DFT results

Formula; Case; Method; Average bond length lav of Hf [Å]
m-Hf₀.₅Zr₀.₅O₂ (space group P21/c) with substitutional La at 3.12% and Gd at 3.12% of cation sites plus charge-compensating vacancies at 1.56% of O sites; stress-free, one quasi-random Hf15Zr15LaGdO63 cell; r2SCAN+rVV10; 2.125